Calculated properties

Task: estimate the harmonic transition-state theory on RPBE//rev-vdW-DF2 result for Al(CH3CH(CH2)CH3)Br2* → Al(CH3CH(CH2)CH3)Br* + Br* on the Al-terminated Al3Ti(110) surface.
Answer: log10(kf/s⁻¹) at 200 °C 11.8, log10(kf/s⁻¹) at 300 °C 11.9, log10(kf/s⁻¹) at 400 °C 12.0, log10 of the reverse rate constant in s⁻¹ at 300 °C, per site at unit coverages 10.9 and log10 of the probability of reaction per surface impingement from the gas at 300 °C -0.1

Task: estimate the harmonic transition-state theory on optB88-vdW//rev-vdW-DF2 result for the reaction CH* → C* + H* on Al-terminated θ-CuAl2(001) (remark: the same calculation in rev-vdW-DF2 missed its lab check on barriers).
Answer: log10(kf/s⁻¹) at 200 °C -8.4, log10(kf/s⁻¹) at 300 °C -4.6, log10(kf/s⁻¹) at 400 °C -1.9 and log10 of the reverse rate constant in s⁻¹ at 300 °C, per site at unit coverages 3.5